tetragonal Ba2Au5As3 [P-4m2] / r²SCAN / energy of formation: -0.55 eV per atom
hexagonal KLaO2 [P63/mmc], strontium substituting for potassium, 1 of 8 replaced / MS1 (remark: doubtful) / net spin moment of the cell: 0.202 μB / largest spin moment on one atom: 0.012 μB
monoclinic Hf2SnS4Se2 [Cm], neutral vacant hafnium site (site 2 of 2), 27-atom supercell, referenced to the pure elements / PET-OMat-S+D3(BJ) (machine-learned potential) / defect formation energy: 6.36 eV
YHBrI [P-6m2], Hf substituting for Y (site 2 of 2), 1 in 8 / r2SCAN+D3(BJ) / net spin moment of the cell: 1.001 μB / largest spin moment on one atom: 0.293 μB
monoclinic BaTiS4 [C2/c] / GGA-PBEsol / elastic Debye temperature: 219.9 K
orthorhombic MgHf2In3 [Cmmm], (100) facet, 8.3 Å thick layer / GGA-PBEsol / density of states within about 0.2 eV of the Fermi level: 0.661 states/eV per atom
tetragonal HfNb2Si2 [P4/mbm] / MS0 / density of states within about 0.2 eV of the Fermi level: 0.216 states/eV per atom
Ba2YS3 [C2/m], (010) surface, 18.9 Å film / GGA-PBEsol / density of states within about 0.2 eV of the Fermi level: 0.312 states/eV per atom
tetragonal PdAsO4 [I41md], (110) facet, 6.9 Å thick layer / HSE (remark: doubtful: it includes the strain energy of another functional's geometry) / surface energy: 0.14 J/m²
orthorhombic CoCuInBi [Pmc21], (010) facet, 11.0 Å thick layer / GGA-PBEsol / density of states within about 0.2 eV of the Fermi level: 0.775 states/eV per atom
trigonal CsInBiH [P3m1], (11-20) facet, 9.5 Å thick layer / HSE / calculated band gap: 1.57 eV
CoZnSn, (100) thin film, film thickness ~10 Å, plane indexed on the ordered lattice, Cu replacing the outermost Co atoms / GGA-PBEsol / work function: 4.54 eV
orthorhombic MnCo2Ru3 [Amm2] / GGA-PBEsol / density of states within about 0.4 eV of the Fermi level: 1.133 states/eV per atom / energy of mixing from MnRu5 and MnCo5 in the Amm2 structure: 9.076 meV/atom
monoclinic Ca2MoO5 [C2], sodium substituting for calcium, 1 of 8 replaced / HISS / calculated widest gap near the Fermi level: 3.681 eV / calculated gap between filled and empty levels: 3.681 eV / net spin moment of the cell: 1 μB / largest spin moment on one atom: 0.816 μB
cubic osmium monosilicide [Pm-3m], copper substituting for osmium, 1 of 16 replaced / GGA-PBEsol / substitution energy: 1.89 eV
YSiTe3 [P-31m], sheet, 1 layer / v2-sregTM / hole mass (harmonic mean over directions): 0.267 m_e
tetragonal FeCoNi3 [I4mm], (110) facet, 3.5 Å thick layer / GGA-PBEsol / net moment: 1.34 μB per atom
Sn5S2Se8 [C2/m], sheet, 1 layer / rev-vdW-DF2 / ionization potential: 6.20 eV
HfNi8 [I4/mmm], (110) surface, 10.7 Å film / r²SCAN (remark: doubtful) / work function: 4.65 eV
HfZrSe2Te2 [Pm], sheet, 1 layer / rVV10 / density of states within about 0.2 eV of the Fermi level: 0.234 states/eV per atom
triclinic NaNiAsO4 [P-1], neutral vacant oxygen site (3-fold site), 42-site supercell / GGA-PBEsol / net spin moment of the cell: 12 μB / largest spin moment on one atom: 1.567 μB
SnGe2 [I41/amd], (001) surface, 9.0 Å film, hydrogen-capped / HSE / ionization potential: 4.91 eV
tetragonal Ba2Al7Ge [P-4m2] / r²SCAN / lattice constant a: 4.628 Å / lattice constant c: 11.03 Å
tetragonal NbPd4 [I4/m], neutral vacant palladium site, 40-site supercell / r²SCAN / density of states within about 0.4 eV of the Fermi level: 0.705 states/eV per atom